Relaxed structures from a DFT study of the reaction Si-O + HBr → Si-Br + H-O of one molecule with one Si-O bond in amorphous silicon oxycarbide with 9% C and no H (modelled as Si42C10O64)

They can include metastable forms, forms that only their symmetry keeps from distorting, and reference structures, such as a clean host or a free molecule. Many lattices were held, and may come from another functional. Learned potentials proposed many of the starting structures, and made any amorphous part.

A cell of the film with the gas or its products, at a minimum along the reaction's path (1 Br, 10 C, 1 H, 64 O and 42 Si atoms), relaxed in r2SCAN+rVV10:
118
Lattice="11.4653 -0.0098 0.0348 -0.0104 11.7536 -0.1837 0.0364 -0.1831 11.8966" pbc="T T T"
O 2.262 5.469 -0.072
Si 0.856 6.238 -0.001
O 1.079 7.845 0.015
Si 8.101 8.553 0.061
Si 5.241 9.422 0.197
O 3.353 0.686 0.319
Si 2.546 3.924 0.405
O 0.219 10.313 0.369
Si 5.584 3.912 0.652
O 9.28 5.31 0.652
O 1.128 3.295 0.92
C 9.793 8.199 0.86
Si 8.733 3.869 1.135
O 3.866 9.214 1.073
C 6.833 9.433 1.134
Si 9.992 6.467 1.542
C 7.784 1.125 1.652
C 3.91 3.909 1.662
C 0.258 5.841 1.741
O 9.034 10.698 1.684
Si 0.33 10.929 1.842
Si 3.129 0.24 1.875
O 11.115 0.626 1.913
C 7.029 4.039 1.887
Si 7.445 11.104 1.858
O 4.118 6.772 1.959
Si 0.171 3.891 2.12
O 1.908 11.032 2.124
O 4.548 11.411 2.177
Si 9.65 1.216 2.331
C 9.945 3.102 2.387
Si 3.742 8.293 2.403
Si 9.604 9.322 2.356
O 6.791 6.854 2.531
O 2.872 1.549 2.744
Si 6.834 8.461 2.69
Si 6.977 2.427 2.819
Si 3.888 5.404 2.797
O 2.156 8.133 2.859
O 11.052 9.852 2.91
O 9.328 6.443 3.028
Si 3.934 2.688 3.126
Si 1.231 6.761 3.145
Si 6.728 5.37 3.185
O 5.451 2.108 3.312
O 8.35 8.858 3.326
O 6.769 11.239 3.4
O 0.873 3.503 3.547
C 5.223 8.966 3.516
Si 5.186 10.793 3.526
O 5.213 5.034 3.651
O 9.541 0.559 3.829
C 2.467 5.698 4.013
O 7.91 2.729 4.154
Si 9.496 3.236 4.249
O 0.052 7.021 4.262
H 8.739 0.554 4.364
Si 10.086 6.277 4.457
O 3.293 3.195 4.557
Si 1.911 4.074 4.646
O 7.462 5.407 4.641
O 10.086 4.683 4.717
O 4.225 11.264 4.75
O 4.561 7.005 5.101
Si 5.462 8.299 5.215
Si 3.069 6.626 5.497
O 9.302 6.931 5.694
O 6.914 7.788 5.689
Si 7.765 6.428 5.873
O 2.149 7.931 5.893
Br 10.159 2.162 6.103
O 1.196 4.181 6.103
Si 4.141 10.684 6.269
O 4.965 9.296 6.366
O 3.413 5.839 6.888
O 2.67 10.338 6.853
Si 1.978 8.899 7.212
O 5.007 -0.011 7.271
O 7.575 5.637 7.254
O 0.449 9.208 7.649
Si 0.911 4.503 7.669
O 1.266 6.053 8.091
O 10.85 4.581 8.255
Si 2.833 6.432 8.29
O 2.824 8.061 8.381
O 1.921 3.545 8.521
O 10.297 7.315 8.52
O 9.486 10.067 8.61
Si 5.779 0.08 8.659
O 6.606 1.46 8.681
Si 10.667 8.893 8.697
Si 7.497 5.345 8.842
O 6.857 10.654 8.764
O 4.598 3.167 8.894
O 7.087 3.852 9.254
Si 10.435 5.845 9.252
Si 3.24 3.837 9.43
O 3.45 5.484 9.447
O 6.342 6.337 9.406
Si 6.018 2.7 9.547
O 8.894 5.553 9.61
Si 8.246 10.53 9.621
O 4.54 0.255 9.717
O 11.161 8.962 10.212
O 11.351 5.794 10.634
O 8.223 9.245 10.602
O 8.284 0.159 10.751
O 3.04 3.114 10.877
Si 6.06 6.542 10.986
O 5.187 7.917 11.114
Si 4.754 0.479 11.31
C 5.928 2.071 11.379
O 5.364 10.735 11.454
O 5.558 5.1 11.605
Si 7.717 1.394 11.734
O 8.7 2.719 11.692
O 7.48 6.915 11.676
Si 11.323 8.67 11.765

A cell of the film after the reaction (1 Br, 10 C, 1 H, 64 O and 42 Si atoms), relaxed in r2SCAN+rVV10:
118
Lattice="11.4653 -0.0098 0.0348 -0.0104 11.7536 -0.1837 0.0364 -0.1831 11.8966" pbc="T T T"
O 2.263 5.459 -0.075
Si 0.856 6.227 -0.009
O 1.077 7.835 0.004
Si 8.096 8.551 0.061
Si 5.24 9.417 0.197
O 3.347 0.686 0.311
Si 2.55 3.914 0.402
O 0.212 10.3 0.363
O 9.282 5.301 0.644
Si 5.588 3.903 0.652
O 1.131 3.286 0.918
C 9.795 8.188 0.859
Si 8.729 3.863 1.127
O 3.861 9.204 1.066
C 6.831 9.433 1.133
Si 9.992 6.455 1.539
C 7.793 1.123 1.658
C 3.911 3.898 1.659
C 0.259 5.834 1.734
O 9.036 10.684 1.653
Si 0.332 10.92 1.83
Si 3.124 0.237 1.867
O 11.132 0.626 1.922
C 7.03 4.032 1.887
O 4.111 6.762 1.947
Si 7.452 11.103 1.884
Si 0.174 3.889 2.113
O 1.906 11.023 2.116
O 4.535 11.4 2.168
Si 9.654 1.212 2.315
Si 9.598 9.318 2.345
C 9.949 3.099 2.378
Si 3.736 8.282 2.395
O 6.79 6.851 2.518
O 2.87 1.543 2.743
Si 6.826 8.459 2.685
Si 6.987 2.424 2.841
Si 3.89 5.396 2.79
O 2.146 8.125 2.848
O 11.037 9.872 2.919
O 9.329 6.416 3.027
Si 3.938 2.679 3.125
Si 1.231 6.749 3.141
Si 6.73 5.371 3.182
O 5.454 2.101 3.315
O 8.35 8.85 3.317
O 6.74 11.216 3.394
O 0.871 3.51 3.546
C 5.207 8.95 3.514
Si 5.168 10.778 3.518
O 5.214 5.03 3.644
O 9.333 0.558 3.783
C 2.475 5.696 4.009
O 7.897 2.797 4.173
Si 9.485 3.239 4.226
O 0.051 6.997 4.259
H 10.013 0.421 4.455
Si 10.08 6.263 4.461
O 3.292 3.189 4.554
Si 1.916 4.075 4.642
O 7.451 5.435 4.641
O 10.064 4.67 4.746
O 4.204 11.253 4.741
O 4.579 6.986 5.127
Si 5.459 8.297 5.217
Si 3.077 6.62 5.497
O 9.304 6.939 5.69
O 6.92 7.813 5.695
Si 7.763 6.447 5.874
O 2.155 7.927 5.887
Br 10.287 2.09 6.008
O 1.2 4.187 6.099
Si 4.131 10.682 6.263
O 4.95 9.293 6.364
O 3.399 5.828 6.89
O 2.658 10.337 6.851
Si 1.976 8.893 7.207
O 5 -0.014 7.264
O 7.577 5.649 7.253
O 0.442 9.198 7.638
Si 0.914 4.501 7.665
O 1.259 6.05 8.1
O 10.848 4.571 8.241
Si 2.828 6.429 8.293
O 2.819 8.058 8.379
O 1.923 3.541 8.516
O 10.293 7.305 8.514
O 9.482 10.06 8.605
Si 5.775 0.075 8.651
O 6.604 1.453 8.676
Si 10.661 8.884 8.69
Si 7.496 5.343 8.838
O 6.852 10.648 8.761
O 4.6 3.165 8.892
O 7.088 3.846 9.241
Si 10.435 5.833 9.244
Si 3.241 3.833 9.427
O 3.449 5.48 9.447
O 6.341 6.33 9.408
Si 6.021 2.695 9.542
O 8.896 5.541 9.606
Si 8.241 10.523 9.618
O 4.537 0.253 9.71
O 11.159 8.954 10.204
O 11.352 5.779 10.626
O 8.223 9.235 10.597
O 8.28 0.15 10.752
O 3.039 3.105 10.872
Si 6.061 6.535 10.987
O 5.19 7.91 11.115
Si 4.75 0.473 11.304
C 5.928 2.064 11.377
O 5.354 10.728 11.447
O 5.56 5.092 11.604
Si 7.713 1.384 11.738
O 8.698 2.71 11.687
O 7.482 6.909 11.675
Si 11.318 8.656 11.756

A cell of the film with the gas or its products, at a minimum along the reaction's path (1 Br, 10 C, 1 H, 64 O and 42 Si atoms), relaxed in r2SCAN+rVV10:
118
Lattice="11.5211 0.0333 0.2848 0.0338 11.5168 0.5109 0.2905 0.5199 11.7174" pbc="T T T"
O 0.246 8.839 0.495
Si 11.068 0.724 0.618
Si 7.92 7.424 0.669
O 4.885 2.665 0.855
C 4.289 5.533 0.889
O 9.728 1.335 1.333
O 1.617 4.46 1.424
O 11.365 6.434 1.449
Si 0.415 3.328 1.514
O 6.96 4.517 1.528
O 2.725 1.25 1.605
Si 9.984 5.598 1.635
O 6.614 7.106 1.584
O 8.797 8.423 1.617
Si 5.877 5.72 1.889
O 10.469 4.094 1.968
Si 0.529 9.292 2.019
Si 3.996 2.145 2.106
Si 2.941 5.123 2.155
C 0.266 11.121 2.197
O 7.42 1.419 2.367
Si 1.497 0.654 2.539
O 1.985 8.842 2.546
Si 8.928 1.038 2.687
O 9.28 6.248 2.936
O 4.89 1.135 3.003
C 0.764 2.314 3.094
O 2.579 6.435 3.083
Si 9.213 7.88 3.117
C 3.578 3.662 3.16
Si 6.333 1.614 3.533
O 5.538 5.615 3.466
C 10.761 8.686 3.643
O 9.071 10.977 3.603
Si 2.467 7.915 3.791
O 6.309 3.17 3.883
Si 10.583 10.49 3.866
O 9.566 1.735 4.007
Si 2.103 3.188 4.111
Si 5.096 4.187 4.121
O 2.185 11.2 4.2
O 8.094 8.038 4.262
O 3.901 8.532 4.279
Si 10.908 2.36 4.642
O 1.412 4.543 4.707
O 6.807 0.816 4.818
O 10.442 3.849 5.115
O 2.576 2.182 5.308
Si 1.359 10.34 5.334
O 11.305 10.828 5.294
O 11.023 6.381 5.417
Si 11.198 7.998 5.364
C 1.426 8.425 5.356
O 5.031 4.303 5.721
Si 11.509 4.886 5.728
O 3.595 6.458 5.716
O 5.894 7.693 5.664
Si 4.329 7.932 5.726
Si 7.376 8.271 5.668
O 7.34 9.857 5.902
O 11.582 1.712 6.011
Si 1.572 1.354 6.277
O 4.972 10.891 6.431
Si 6.571 11.176 6.381
Si 4.167 5.253 6.661
O 10.344 8.572 6.656
O 8.068 7.551 6.937
C 1.938 11.059 6.901
O 0.257 4.56 7.019
O 2.943 4.4 7.229
Si 1.871 8.052 7.219
C 3.682 8.612 7.389
Si 3.715 10.545 7.403
O 1.856 1.766 7.827
O 5.005 6.037 7.803
O 1.637 6.562 7.838
Si 9.228 8.261 7.816
O 7.237 11.662 7.758
Si 1.569 4.931 7.896
O 0.879 8.954 8.206
Si 0.922 10.559 8.409
Br 6.085 2.706 8.458
Si 4.642 7.444 8.545
O 8.704 9.616 8.543
O 3.979 11.556 8.703
Si 2.669 0.798 8.892
O 11.059 11.425 8.898
O 9.677 7.216 8.965
O 6.007 8.159 9.05
Si 7.843 10.912 9.049
H 6.34 3.888 9.232
O 1.559 4.193 9.321
O 10.432 2.411 9.545
Si 10.29 0.78 9.573
O 1.771 11.007 9.741
O 3.867 6.938 9.88
O 6.52 10.544 9.939
O 8.774 11.883 9.933
O 2.838 1.785 10.14
O 10.709 5.041 10.055
Si 10.263 6.582 10.33
Si 6.231 9.034 10.407
Si 2.194 3.262 10.492
Si 10.517 3.562 10.716
O 11.602 7.467 10.67
O 3.563 4.12 10.85
O 6.463 4.783 10.899
O 7.649 8.635 11.061
O 8.969 3.702 11.367
Si 3.976 7.395 11.44
O 4.956 8.729 11.386
O 10.936 11.901 11.539
C 0.581 2.947 11.557
Si 4.949 4.494 11.624
Si 7.938 4.908 11.756
C 9.133 6.419 11.834
O 2.43 7.688 11.805
Si 0.832 7.833 11.751

A cell of the film with the gas or its products, at a minimum along the reaction's path (1 Br, 10 C, 1 H, 64 O and 42 Si atoms), relaxed in r2SCAN+rVV10:
118
Lattice="11.5211 0.0333 0.2848 0.0338 11.5168 0.5109 0.2905 0.5199 11.7174" pbc="T T T"
O 0.227 8.804 0.516
Si 11.04 0.693 0.643
Si 7.892 7.384 0.688
O 4.855 2.624 0.887
C 4.27 5.487 0.906
O 9.701 1.301 1.362
O 1.596 4.424 1.445
Si 0.389 3.296 1.537
O 6.947 4.479 1.542
O 11.333 6.4 1.47
O 2.698 1.216 1.633
O 6.587 7.067 1.605
O 8.765 8.388 1.637
Si 9.95 5.563 1.654
Si 5.859 5.673 1.906
O 10.445 4.062 1.993
Si 0.504 9.258 2.04
Si 3.968 2.111 2.138
Si 2.922 5.086 2.174
C 0.24 11.087 2.22
O 7.387 1.372 2.393
Si 1.469 0.622 2.564
O 1.96 8.809 2.567
Si 8.899 1.002 2.712
O 4.858 1.101 3.041
O 9.247 6.218 2.957
C 0.736 2.281 3.119
O 2.56 6.402 3.099
Si 9.185 7.85 3.137
C 3.552 3.63 3.192
O 5.519 5.577 3.486
Si 6.305 1.581 3.561
O 9.045 10.941 3.629
C 10.736 8.651 3.663
Si 2.441 7.879 3.81
O 6.286 3.138 3.902
Si 10.558 10.456 3.886
O 9.533 1.702 4.032
Si 2.071 3.162 4.137
Si 5.075 4.153 4.149
O 2.158 11.166 4.225
O 8.077 8.028 4.295
O 3.871 8.506 4.3
Si 10.877 2.329 4.663
O 1.382 4.522 4.727
O 6.781 0.794 4.852
O 10.419 3.821 5.128
O 2.536 2.158 5.341
O 11.278 10.793 5.315
Si 11.165 7.966 5.387
C 1.396 8.389 5.378
Si 1.331 10.306 5.356
O 10.984 6.351 5.463
O 3.58 6.429 5.728
O 5.872 7.688 5.685
Si 4.302 7.911 5.747
Si 7.351 8.27 5.694
O 5.02 4.267 5.756
Si 11.479 4.854 5.757
O 11.542 1.676 6.034
O 7.324 9.85 5.963
Si 1.531 1.322 6.302
Si 6.539 11.17 6.428
O 4.943 10.863 6.461
Si 4.15 5.232 6.678
O 10.302 8.556 6.671
C 1.904 11.026 6.925
O 0.248 4.514 7.041
O 8.033 7.531 6.97
Si 1.842 8.017 7.238
O 2.94 4.372 7.264
H 7.685 5.479 7.446
C 3.651 8.583 7.41
Si 3.683 10.516 7.427
Br 8.047 4.135 7.785
O 4.994 6.022 7.812
Si 9.202 8.253 7.845
O 7.183 11.677 7.811
O 1.814 1.728 7.854
Si 1.553 4.893 7.921
O 1.617 6.526 7.856
O 0.843 8.916 8.221
Si 0.886 10.52 8.429
Si 4.615 7.42 8.566
O 8.664 9.609 8.561
O 3.943 11.526 8.729
Si 2.627 0.757 8.916
O 11.022 11.384 8.924
O 9.653 7.207 8.99
O 5.977 8.148 9.065
Si 7.805 10.903 9.082
O 1.543 4.155 9.344
Si 10.266 0.753 9.597
O 10.428 2.381 9.562
O 1.734 10.963 9.764
O 3.845 6.904 9.898
O 6.494 10.522 9.985
O 8.742 11.881 9.954
O 10.706 5.018 10.082
O 2.817 1.746 10.158
Si 10.237 6.552 10.352
Si 6.202 9.006 10.435
Si 2.173 3.224 10.519
Si 10.5 3.536 10.733
O 11.575 7.442 10.691
O 3.552 4.068 10.862
O 6.438 4.705 10.917
O 7.621 8.597 11.079
O 8.962 3.664 11.394
O 4.928 8.692 11.41
Si 3.953 7.351 11.462
C 0.558 2.912 11.581
Si 4.942 4.445 11.635
O 10.904 11.869 11.564
Si 7.903 4.856 11.754
C 9.104 6.381 11.849
O 2.406 7.642 11.826
Si 0.807 7.796 11.774

A cell of the film after the reaction (1 Br, 10 C, 1 H, 64 O and 42 Si atoms), relaxed in r2SCAN+rVV10:
118
Lattice="11.5211 0.0333 0.2848 0.0338 11.5168 0.5109 0.2905 0.5199 11.7174" pbc="T T T"
O 0.26 8.847 0.486
Si 10.951 0.692 0.63
C 4.277 5.384 0.743
Si 8.005 7.424 0.651
O 4.783 2.551 0.865
O 6.912 4.404 1.066
O 9.607 1.264 1.346
O 6.664 6.961 1.447
Si 0.378 3.304 1.529
O 1.551 4.457 1.528
O 2.654 1.192 1.619
Si 5.903 5.567 1.648
O 11.522 6.499 1.576
Si 10.127 5.678 1.707
O 8.72 8.461 1.69
O 10.48 4.132 2.002
Si 0.486 9.28 2.03
Si 3.922 2.067 2.145
Si 2.942 5.078 2.129
C 0.19 11.104 2.206
O 7.321 1.262 2.373
Si 1.426 0.616 2.549
O 1.947 8.828 2.551
Si 8.844 0.971 2.716
O 9.325 6.274 2.977
O 2.684 6.433 3.026
O 4.8 1.064 3.064
C 0.712 2.276 3.099
C 3.551 3.621 3.159
O 5.614 5.474 3.244
Si 9.18 7.896 3.164
Si 6.265 1.526 3.545
C 10.743 8.678 3.658
O 9.025 10.929 3.683
O 6.297 3.096 3.822
Si 2.48 7.895 3.766
Si 10.549 10.469 3.898
O 9.496 1.726 4
Si 5.112 4.149 4.042
Si 2.055 3.175 4.1
O 2.143 11.161 4.192
O 8.095 8.027 4.339
O 3.897 8.554 4.265
Si 10.849 2.332 4.638
O 1.373 4.554 4.652
O 6.767 0.794 4.856
O 10.405 3.831 5.104
O 2.509 2.177 5.314
C 1.418 8.38 5.342
Si 1.337 10.297 5.331
O 11.285 10.805 5.316
O 10.979 6.365 5.443
Si 11.18 7.977 5.363
O 5.084 4.352 5.644
Si 11.48 4.867 5.704
O 3.592 6.468 5.661
O 5.891 7.696 5.679
Si 4.324 7.948 5.708
Si 7.378 8.263 5.746
O 11.521 1.68 6.01
O 7.327 9.848 5.997
Si 1.513 1.319 6.269
O 4.938 10.87 6.441
Si 6.534 11.168 6.433
Si 4.181 5.267 6.593
O 10.326 8.586 6.639
C 1.905 11.025 6.894
O 0.271 4.499 6.976
O 8.077 7.544 7.018
O 2.981 4.382 7.175
Si 1.86 7.998 7.201
C 3.66 8.595 7.372
Si 3.678 10.52 7.404
O 5.013 6.055 7.738
O 1.812 1.707 7.823
O 1.643 6.498 7.814
O 7.16 11.703 7.812
Si 1.584 4.861 7.851
Si 9.26 8.288 7.85
O 0.853 8.896 8.176
Si 0.884 10.499 8.388
Si 4.646 7.448 8.507
O 8.701 9.655 8.538
O 3.943 11.522 8.714
Si 2.61 0.729 8.889
O 11.026 11.374 8.888
O 9.842 7.33 9.012
O 6.008 8.17 9.01
Si 7.822 10.929 9.064
O 1.547 4.045 9.232
Si 10.281 0.772 9.544
O 10.494 2.396 9.48
H 7.034 5.171 9.608
Br 5.585 3.506 9.679
O 1.729 10.927 9.726
O 3.85 6.925 9.825
O 8.749 11.942 9.906
O 10.784 5.059 10.009
O 6.535 10.515 9.982
O 2.735 1.702 10.156
O 7.536 5.723 10.226
Si 10.433 6.622 10.341
O 0.31 7.36 10.416
Si 6.304 8.976 10.398
Si 1.959 3.112 10.496
Si 10.562 3.56 10.645
O 7.75 8.625 11.026
O 3.053 4.031 11.218
O 9.072 3.721 11.315
Si 4.026 7.334 11.39
O 5.055 8.621 11.388
O 10.878 11.88 11.526
C 0.448 2.896 11.562
Si 4.599 4.239 11.556
Si 8.264 5.112 11.552
Si 0.949 7.844 11.806
C 9.404 6.528 11.909
O 2.546 7.75 11.86

A cell of the film with the gas or its products, at a minimum along the reaction's path (1 Br, 10 C, 1 H, 64 O and 42 Si atoms), relaxed in r2SCAN+rVV10:
118
Lattice="11.4653 -0.0098 0.0348 -0.0104 11.7536 -0.1837 0.0364 -0.1831 11.8966" pbc="T T T"
Si 11.2 8.847 -0.052
Si 0.801 6.24 -0.026
O 1.009 7.849 0.022
Si 8.064 8.563 0.155
O 3.288 0.569 0.314
Si 5.245 9.435 0.29
Si 2.481 3.925 0.365
O 0.104 10.308 0.468
Si 5.504 3.912 0.629
O 9.192 5.391 0.567
O 1.057 3.306 0.862
Si 8.643 3.926 0.983
C 9.725 8.225 0.997
O 3.852 9.199 1.137
C 6.849 9.466 1.251
C 3.828 3.899 1.627
Si 9.92 6.439 1.576
C 7.809 1.116 1.707
C 0.206 5.851 1.71
C 6.959 4.044 1.814
Si 3.069 0.171 1.883
Si 0.1 3.932 2.039
O 4.054 6.749 1.973
Si 0.299 10.852 1.966
Si 7.42 11.131 2.045
O 11.1 0.561 2.092
C 9.868 3.206 2.157
O 1.885 10.936 2.17
O 4.48 11.382 2.242
O 9.008 10.779 2.253
Si 9.709 1.338 2.386
O 6.731 6.826 2.52
Si 3.685 8.259 2.451
Si 9.565 9.276 2.561
O 2.768 1.523 2.666
Si 6.889 2.437 2.765
Si 3.825 5.367 2.789
Si 6.798 8.42 2.769
O 2.088 8.084 2.9
O 11.071 9.743 3.037
Si 3.835 2.653 3.061
O 9.287 6.178 3.067
O 5.359 2.084 3.212
Si 6.666 5.336 3.164
Si 1.168 6.694 3.162
O 0.76 3.52 3.486
O 8.317 8.687 3.463
O 6.655 11.254 3.518
O 5.152 4.983 3.627
C 5.171 8.921 3.576
Si 5.094 10.754 3.598
Si 9.354 3.136 3.967
C 2.42 5.644 4.012
O 9.804 1.536 4.083
O 7.738 2.866 4.105
O 11.443 6.753 4.345
O 3.195 3.131 4.501
Si 10.02 5.991 4.518
Si 1.818 4.014 4.613
O 7.361 5.392 4.635
O 9.961 4.364 4.834
O 4.11 11.189 4.813
H 11.024 0.973 5.036
O 4.529 6.943 5.16
Si 5.425 8.244 5.273
Si 3.018 6.566 5.499
O 9.268 6.707 5.742
O 6.891 7.748 5.736
Br 0.648 0.516 5.862
Si 7.688 6.35 5.895
O 2.102 7.874 5.922
O 1.072 4.096 6.066
Si 4.095 10.62 6.336
O 4.932 9.239 6.424
O 3.324 5.726 6.865
O 2.652 10.255 6.971
O 4.985 -0.064 7.301
O 7.441 5.564 7.269
Si 1.941 8.816 7.268
Si 0.837 4.42 7.643
O 0.424 9.135 7.738
O 1.201 5.963 8.085
O 10.776 4.511 8.236
Si 2.775 6.322 8.279
O 2.789 7.943 8.407
O 1.851 3.451 8.479
O 10.241 7.27 8.546
O 9.434 10.014 8.643
Si 5.752 0.018 8.692
O 6.581 1.4 8.726
Si 10.613 8.844 8.754
O 6.823 10.592 8.808
O 4.516 3.021 8.878
Si 7.406 5.315 8.863
Si 10.373 5.783 9.24
O 6.948 3.842 9.291
Si 3.169 3.728 9.39
O 3.411 5.365 9.411
O 6.314 6.366 9.445
Si 5.945 2.633 9.567
O 8.831 5.478 9.591
O 4.511 0.169 9.75
Si 8.211 10.492 9.665
O 11.033 8.932 10.293
O 11.299 5.762 10.617
O 8.2 9.244 10.691
O 8.249 0.131 10.779
O 2.962 3.063 10.86
Si 6.028 6.563 11.024
O 5.184 7.951 11.182
Si 4.706 0.432 11.338
C 5.851 2.026 11.407
O 5.389 10.738 11.536
O 8.571 2.727 11.586
O 5.49 5.117 11.602
O 7.44 6.937 11.73
Si 7.666 1.359 11.752
O 2.244 5.289 11.781

A cell of the film with the gas or its products, at a minimum along the reaction's path (1 Br, 10 C, 1 H, 64 O and 42 Si atoms), relaxed in r2SCAN+rVV10:
118
Lattice="11.4653 -0.0098 0.0348 -0.0104 11.7536 -0.1837 0.0364 -0.1831 11.8966" pbc="T T T"
Si 0.853 6.222 -0.065
Si 7.507 1.748 0.027
Si 8.093 8.721 0.027
Si 5.231 9.519 0.223
O 0.133 10.329 0.203
O 3.27 0.758 0.329
Si 2.535 3.974 0.356
Si 5.529 4.02 0.643
O 9.184 5.51 0.554
O 1.092 3.388 0.833
C 9.737 8.321 0.868
Si 8.661 4.047 1.007
O 3.867 9.238 1.094
C 6.856 9.586 1.155
Si 9.956 6.557 1.526
C 3.869 3.941 1.63
C 0.251 5.951 1.678
Si 0.277 10.925 1.698
O 11.047 0.623 1.848
C 7.803 1.271 1.809
C 6.986 4.141 1.85
Si 3.065 0.272 1.865
O 4.086 6.794 1.943
Si 0.137 4.026 2.003
O 1.844 11.036 1.998
Si 7.417 11.252 2.013
C 9.908 3.318 2.135
O 9.004 10.877 2.147
O 4.463 11.435 2.214
Si 9.74 1.447 2.351
O 6.768 6.919 2.442
Si 3.729 8.307 2.413
Si 9.58 9.376 2.415
O 2.805 1.574 2.74
Si 6.83 8.518 2.673
Si 3.864 5.414 2.761
O 11.098 9.843 2.829
Si 6.939 2.565 2.864
O 2.135 8.155 2.861
O 9.355 6.318 3.033
Si 3.891 2.709 3.082
Si 1.228 6.769 3.137
Si 6.702 5.457 3.152
O 5.412 2.166 3.285
O 8.354 8.787 3.35
O 0.825 3.592 3.429
C 5.207 8.977 3.527
O 6.657 11.301 3.494
O 5.194 5.074 3.614
Si 5.096 10.806 3.562
O 9.92 1.615 4.024
Si 9.45 3.205 3.966
C 2.477 5.693 3.979
O 7.83 2.99 4.174
O 0.054 6.857 4.288
O 3.257 3.202 4.513
Si 10.091 6.093 4.476
Si 1.867 4.058 4.577
O 7.411 5.545 4.61
O 10.048 4.471 4.795
O 4.113 11.236 4.786
O 4.683 6.979 5.167
Si 5.516 8.324 5.233
Si 3.174 6.549 5.446
O 9.357 6.817 5.702
O 7 7.893 5.708
O 2.263 7.855 5.841
Si 7.778 6.483 5.878
O 1.114 3.967 6.019
Si 4.114 10.664 6.309
O 5.013 9.327 6.378
O 3.462 5.66 6.782
O 2.687 10.225 6.941
H 9.321 9.541 7.111
O 7.554 5.67 7.244
Si 2.073 8.736 7.206
O 4.929 0.019 7.304
Si 0.94 4.24 7.609
O 0.536 8.925 7.624
O 9.314 8.882 7.812
O 1.329 5.774 7.992
Si 2.87 6.214 8.194
O 10.919 4.179 8.304
O 2.892 7.835 8.335
O 1.986 3.286 8.409
O 10.614 6.811 8.498
Si 10.703 8.397 8.49
Si 5.674 0.111 8.706
Br 9.737 -0.013 8.846
O 6.612 1.42 8.774
Si 7.477 5.35 8.824
O 4.583 2.995 8.863
O 6.698 10.657 8.886
O 6.974 3.882 9.203
Si 10.485 5.43 9.297
Si 3.232 3.669 9.369
O 3.477 5.3 9.371
O 6.38 6.397 9.401
Si 6.003 2.687 9.582
O 8.904 5.365 9.584
O 4.439 0.337 9.751
Si 8.05 10.835 9.79
O 10.83 8.863 10.038
O 8.302 9.444 10.574
O 11.384 5.433 10.672
O 2.992 3.083 10.859
Si 6.068 6.653 10.966
O 7.876 0.213 11.112
O 5.2 8.032 11.108
Si 4.67 0.569 11.339
C 5.816 2.177 11.448
O 5.275 10.829 11.493
O 8.528 2.847 11.616
O 5.556 5.227 11.614
O 7.492 7.09 11.6
O 0.969 7.648 11.632
Si 11.186 8.687 11.596
O 2.346 5.355 11.803

A cell of the film after the reaction (1 Br, 10 C, 1 H, 64 O and 42 Si atoms), relaxed in r2SCAN+rVV10:
118
Lattice="11.4653 -0.0098 0.0348 -0.0104 11.7536 -0.1837 0.0364 -0.1831 11.8966" pbc="T T T"
Si 0.851 6.222 -0.068
Si 7.505 1.746 0.029
Si 8.092 8.718 0.028
Si 5.231 9.517 0.223
O 0.132 10.328 0.202
O 3.269 0.756 0.327
Si 2.535 3.974 0.354
Si 5.528 4.019 0.643
O 9.183 5.508 0.553
O 1.092 3.388 0.832
C 9.736 8.319 0.868
Si 8.66 4.046 1.007
O 3.865 9.239 1.093
C 6.854 9.585 1.155
Si 9.956 6.555 1.525
C 3.868 3.941 1.629
C 0.25 5.95 1.676
Si 0.276 10.923 1.698
O 11.046 0.621 1.848
C 7.801 1.27 1.811
Si 3.064 0.271 1.865
C 6.985 4.139 1.85
O 4.085 6.794 1.94
Si 0.137 4.025 2.002
O 1.843 11.035 1.998
Si 7.416 11.25 2.014
C 9.908 3.316 2.135
O 9.003 10.876 2.148
O 4.462 11.434 2.214
Si 9.74 1.444 2.351
O 6.767 6.917 2.441
Si 3.728 8.307 2.411
Si 9.579 9.375 2.415
O 2.804 1.574 2.738
Si 6.829 8.516 2.673
Si 3.864 5.415 2.759
O 11.098 9.841 2.828
Si 6.938 2.564 2.865
O 2.133 8.155 2.859
O 9.355 6.315 3.032
Si 3.889 2.709 3.081
Si 1.227 6.769 3.135
Si 6.701 5.456 3.152
O 5.41 2.166 3.286
O 8.353 8.785 3.349
O 0.825 3.593 3.428
C 5.205 8.975 3.527
O 6.655 11.299 3.495
O 5.193 5.074 3.613
Si 5.095 10.805 3.562
O 9.919 1.614 4.024
Si 9.45 3.204 3.965
C 2.477 5.695 3.977
O 7.829 2.989 4.174
O 0.053 6.855 4.287
O 3.254 3.202 4.512
Si 10.091 6.091 4.475
Si 1.866 4.061 4.576
O 7.41 5.544 4.61
O 10.049 4.469 4.794
O 4.112 11.236 4.786
O 4.684 6.976 5.172
Si 5.516 8.322 5.233
Si 3.173 6.55 5.445
O 9.357 6.813 5.701
O 7.001 7.893 5.705
O 2.266 7.858 5.841
Si 7.779 6.484 5.878
O 1.114 3.977 6.02
Si 4.117 10.665 6.309
O 5.015 9.327 6.377
O 3.455 5.657 6.78
O 2.692 10.227 6.945
O 7.552 5.671 7.244
Si 2.081 8.736 7.208
H 9.334 9.617 7.168
O 4.935 0.02 7.301
Si 0.942 4.247 7.611
O 0.547 8.922 7.633
O 9.327 8.879 7.786
O 1.33 5.78 8.004
Si 2.875 6.214 8.195
O 10.92 4.183 8.302
O 2.905 7.835 8.334
O 1.988 3.291 8.408
O 10.604 6.812 8.494
Si 10.705 8.398 8.487
Si 5.674 0.11 8.706
Br 9.731 -0.016 8.846
O 6.615 1.417 8.778
Si 7.476 5.349 8.823
O 4.583 2.987 8.861
O 6.696 10.654 8.887
O 6.97 3.882 9.201
Si 10.482 5.431 9.295
Si 3.235 3.668 9.368
O 3.487 5.299 9.368
O 6.38 6.397 9.401
Si 6.003 2.685 9.583
O 8.902 5.36 9.583
O 4.439 0.335 9.75
Si 8.045 10.832 9.795
O 10.828 8.863 10.036
O 8.3 9.44 10.574
O 11.38 5.435 10.67
O 2.993 3.084 10.858
Si 6.067 6.651 10.966
O 7.876 0.211 11.115
O 5.2 8.03 11.109
Si 4.669 0.566 11.338
C 5.815 2.175 11.448
O 5.276 10.827 11.492
O 8.527 2.845 11.617
O 5.555 5.225 11.613
O 7.491 7.087 11.602
O 0.968 7.648 11.63
Si 11.184 8.686 11.593
O 2.344 5.355 11.798
